DFT results

We ran r2SCAN+SOC on the V_Mg^{×} defect (10-fold site) in Ba2Mg17 (No. 166) (supercell size: 38 atoms) and found that its average DOS within approximately ±0.4 eV of the Fermi level is 0.512 states/eV per atom.